First-principles data

crystal; system; functional; result
the third intermediate in the aqueous oxidation of the Ge-Si bond of Ge(SiH3)(OH)2-SiH3 (a cluster model of SiGe) by H2O2; "no further explicit waters, etchant at 1 mol/L, multistep oxidation; at this point: with the bond broken and nothing in its place"; ωB97M-V/SMD//B3LYP-D4; "intrinsic atomic orbital charge on the central Ge 0.43 e; intrinsic atomic orbital charge on the leaving Si 1.02 e"
third transition state of the Ge-Si bond rupture mechanism in the wet etching of SiGe by aqueous OH⁻ (cluster model Ge(SiH3)(OH)2-SiH3); "6 further explicit waters, etchant at 1 mol/L, associative path; at this point: H transfer"; ωB97M-V/SMD//B3LYP-D4; "intrinsic atomic orbital charge on the central Ge 1.29 e; intrinsic atomic orbital charge on the leaving Si -0.04 e"
intermediate in the aqueous cleavage of the Ge-Ge bond of Ge(OH)2-Ge on an edge of a ten-atom cage cut from germanium and capped with H, as on a (100) face (a cluster model of germanium) by water; "3 further explicit waters, in pure water, direct path with no adduct; at this point: with the bond broken and a new group on the center"; ωB97M-V/SMD//B3LYP-D4; "intrinsic atomic orbital charge on the central Ge 1.33 e; intrinsic atomic orbital charge on the leaving Ge -0.40 e"
the third intermediate in the aqueous cleavage of the Ge-Ge bond of Ge(OH)-Ge at a corner of a ten-atom cage cut from germanium and capped with H, as on a (111) face (a cluster model of germanium) by water; "3 further explicit waters, in pure water, associative path; at this point: with the bond broken and a new group on the center"; ωB97M-V/SMD//B3LYP-D4; "intrinsic atomic orbital charge on the central Ge 0.88 e; intrinsic atomic orbital charge on the leaving Ge -0.33 e"
second intermediate in the aqueous cleavage of the Ge-Ge bond of Ge(GeH3)(OH)F-GeH3 (a cluster model of germanium) by HF; "3 further explicit waters, etchant at 1 mol/L, associative path; at this point: with the bond broken and a new group on the center"; ωB97M-V/SMD//B3LYP-D4; "intrinsic atomic orbital charge on the central Ge 1.44 e; intrinsic atomic orbital charge on the leaving Ge -0.32 e"